Calculated properties

## beta-gallium oxide, N substituting for O (NO), charge 0, spin 1/2, on the O site with 3 Ga at a mean 1.87 Å, about Cs symmetry, nucleus: Ga with 6 O at 1.94 to 2.09 Å, 3.47 Å from the atom with the most spin
HSE06 results
remark: the isotropic part lacks core polarization
⁶⁹Ga isotropic hyperfine coupling: -4.82 MHz
Ga-69 dipolar hyperfine constant A_dip (A∥ = A_iso + 2A_dip): 0.37 MHz

## gas-phase dissociative ionization e⁻ + TaF5(NCMe) → TaF5 + MeCN⁺ + 2 e⁻, NCMe: acetonitrile
r2SCAN-D4//ωB97X-D3(BJ) results
remark: not checked against measurements
thermochemical threshold E_th(0 K): 12.64 eV

## Cl-loss channel forming PCl(SH)⁻ in DEA to gaseous PCl2(SH)
CCSD(T)//ωB97X-D3(BJ) results
remark: not checked against measurements
thermochemical threshold E_th(0 K): 1.43 eV

## bare Co(0001), Cl atom (bonded to Mo) of intact adsorbed MoCl5, coverage 1.19 per nm²
PBEsol ΔSCF on r2SCAN+rVV10 geometries results
remark: its lab check passed, but had no case like this; at best metastable, as a reacted form is lower; a charge-transfer final state, so the main line may lie higher
E_B(Cl 2p3/2) (E_F = 0, calibrated to one experimental line): 197.64 eV

## Hf adatom on free-standing O-doped 1H-WS2 monolayer (one upper-face S replaced by O), landing site when arriving from above
r2SCAN+rVV10 results
remark: this method missed its lab check
Δz from the sheet mid-plane (positive upward): 2.32 Å

## clean W(110) surface, surface W atom (bonded to 10 W, and to Mo of the adsorbate; level with the adsorbate-free surface's top heavy atom; one of 2 alike) beside reacted MoOCl4 (split into Cl2Mo (on W), O (on W) and 2 × Cl (on W)), coverage 0.88 × 10¹⁴ cm⁻²
RPBE ΔSCF on r2SCAN+rVV10 geometries results
remark: its lab check passed, but had no case like this; other products may be lower
E_B(W 4f7/2) (E_F = 0, calibrated to one experimental line): 30.92 eV
W 4f7/2 binding energy shift relative to the substrate peak: -0.47 eV

## vacancy of oxygen at the 180-degree domain wall on (010) in polar orthorhombic (Pca21) Hf0.5Zr0.5O2, wall propagation by O passage through the cation plane, tetragonal mode flipped with zero polar-layer shift (local Pbca stacking), (001)-layered cations, defect charge +2, 4-fold O site at (0.25, 0.25, 0.25) of the nonpolar prototype cell, areal defect density 1/(53 Å²)
LDA on r2SCAN+rVV10 geometries results
remark: not checked against measurements; uncorrected for its images' field, which can attract the wall
activation energy of the single wall step that crosses the defect, taken in the easier direction: 1.149 eV
E_a for the wall step through the defect, harder direction: 1.204 eV
overall energy barrier for the domain wall to pass the defect, easier direction: 1.195 eV
overall migration barrier of the domain wall past the defect in the harder direction: 1.272 eV

## low-density amorphous InGaZnO4 (5.53 g/cm³), O atom (bonded to 1 Ga and 2 Zn at 1.81 to 1.94 Å), pristine structure from quench run 4
r2SCAN results
remark: such values missed their lab check; a learned potential made the glass; the sign means little, as η is near 1
oxygen-17 quadrupolar coupling C_Q: 3.97 MHz
electric field gradient asymmetry parameter: 0.95

## gallium nitride in P63mc, Ni_Ga at an (a+c)-type threading mixed dislocation, b = (1/3)⟨11-23⟩, u = [0001], gliding on (1-100), lowest-energy core of those found, linear defect density 1/(10.4 Å)
HSE06 on r2SCAN geometries results
remark: not checked against measurements
stable q (core site, E_F − E_V = E_g/2): 0.00 e
ground-state charge of the defect in bulk material away from the dislocation, E_F at the middle of the band gap: 0.00 e
0/-1 charge-state transition energy at the dislocation core, referenced to the bulk valence band edge: 1.64 eV
Fermi level above the bulk VBM at which the defect in the bulk changes between charge states 0 and -1: 1.67 eV

## Al on Hf's site in a stack of monoclinic HfO2(001) between TaN(001) electrodes, 3.2 Å from the electrode's outer plane at interface 1, in the monoclinic HfO2, at a site bonded to 1 N + 6 O, 7.5×10¹³ per cm²
HSE06 results
remark: one site in one model; the defect moves or rebonds away from this site; includes another atom's leaving its site
Bader electrons gained by the electrode from the defect: -0.57
Q_Bader(Al): 1.71 e

## wurtzite Al0.67Sc0.33N with B on 8.33% of the cation sites, stress-free, one quasi-random Al28Sc16B4N48 cell
r2SCAN+rVV10 results
average Born effective charge of Al perpendicular to the c axis: 2.64 e
mean Z*_33 of Al (3 ∥ c): 2.76 e
average Born effective charge of Sc perpendicular to the c axis: 3.11 e
mean Z*_33 of Sc (3 ∥ c): 3.37 e
average Born effective charge of B perpendicular to the c axis: 2.38 e
mean Z*_33 of B (3 ∥ c): 2.46 e

## vacant O site in amorphous In–Ga–Zn oxide (In:Ga:Zn = 1:1:4), sample-averaged
DD-PBE0 results
remark: a learned potential made the glass; not checked against measurements
E_c − E(+2/0), lowest-energy site for each charge state: 0.23 eV